Simulation summary

Compound, Symmetry, System, Functional, Result
alpha-germanium monoselenide, Pnma, ε_biax = -1.5% in the (001) plane, vdW-DF-cx, total energy per atom referenced to zero strain 1.355 meV/atom; mean in-plane stress (negative in compression) -0.768 GPa
trigonal AgAlSe₂ (silver aluminum diselenide), P3m1, ε_biax = -1.5% in the (0001) plane, PBEsol, total energy per atom referenced to zero strain 3.792 meV/atom; mean in-plane stress (negative in compression) -1.958 GPa
tetragonal SrZrPd₂, P4/mmm, "-1.5% biaxial strain parallel to (001), zero out-of-plane strain", PET-OMAD-S (machine-learned potential), total energy per atom referenced to zero strain 5.641 meV/atom; mean in-plane stress (negative in compression) -2.892 GPa
trigonal In₂ZrF₆, P3̄m1, ε_biax = -3.6% in the (0001) plane, r2SCAN+rVV10, total energy per atom referenced to zero strain 6.919 meV/atom; mean in-plane stress (negative in compression) -1.798 GPa
trigonal In₂Al₄P₃Sb₃, P3m1, "-3% biaxial strain parallel to (112̄0), zero out-of-plane strain", r2SCAN, total energy per atom referenced to zero strain 23.69 meV/atom; mean in-plane stress (negative in compression) -5.011 GPa
rhombohedral Ge₄C, R3m, ε_biax = +1% in the (0001) plane, HSE12, total energy per atom referenced to zero strain 2.392 meV/atom; mean in-plane stress (negative in compression) 2.063 GPa
monoclinic HfS₃ (hafnium trisulfide), P2₁/m, "uniaxial strain ∥ [100]: +3%, transverse dimensions constant", PET-OMat-S+D3(BJ) (machine-learned potential), total energy per atom referenced to zero strain 6.104 meV/atom; longitudinal stress in uniaxial tension (+) or compression (−) 3.116 GPa
trigonal MgZn₅O₆, P3̄m1, "uniaxial strain ∥ [0001]: +1%, transverse dimensions constant", r2SCAN, total energy per atom referenced to zero strain 0.976 meV/atom; longitudinal stress in uniaxial tension (+) or compression (−) 3.228 GPa
2H-YCuO2, P63/mmc, +3.6% shear strain between [11-20] and [1-100], r2SCAN, total energy per atom referenced to zero strain 3.797 meV/atom; τ 2.206 GPa
monoclinic Rb₂CaThO₄, P2/m, ε_biax = +3.6% in the (010) plane, r2SCAN, total energy per atom referenced to zero strain 19.75 meV/atom; mean in-plane stress (negative in compression) 4.498 GPa
trigonal LaCu₂InO₄, P3̄m1, ε_biax = -1.5% in the (0001) plane, AM05, total energy per atom referenced to zero strain 3.723 meV/atom; mean in-plane stress (negative in compression) -2.309 GPa
monoclinic LiSO₃F (lithium fluorosulfonate), C2/m, "+1.5% biaxial strain parallel to (001), zero out-of-plane strain", CHGNet 0.3.0+D3(BJ) (machine-learned potential), total energy per atom referenced to zero strain 0.875 meV/atom; mean in-plane stress (negative in compression) 0.776 GPa